## MgHg2Te3 in Imm2
LMBJ results
electron band mass: 0.10 mₑ